DFT results

compound; space group; system; method; result
Al4As3Sb; R3m; -1% biaxial strain in the (0001) plane; GGA-PBE; "energy difference ΔE with respect to the unstrained lattice 2.238 meV/atom; average in-plane normal stress (+ tensile, − compressive) -1.414 GPa"
CrSb2; Pnn2; -3.6% uniaxial strain along [010], other dimensions held; CHGNet 0.3.0 (machine-learned potential); "energy difference ΔE with respect to the unstrained lattice 7.068 meV/atom; longitudinal stress in uniaxial tension (+) or compression (−) -2.589 GPa"
InScO3; R3c; biaxially strained by -0.5% in the (10-10) plane; RPBE; "energy difference ΔE with respect to the unstrained lattice 0.439 meV/atom; average in-plane normal stress (+ tensile, − compressive) -1.107 GPa"
NiCo2Pt; P3m1; under uniaxial strain of -0.8% in the [1-100] direction; MACE-MPA-0 (machine-learned potential); "energy difference ΔE with respect to the unstrained lattice 0.676 meV/atom; longitudinal stress in uniaxial tension (+) or compression (−) -2.162 GPa"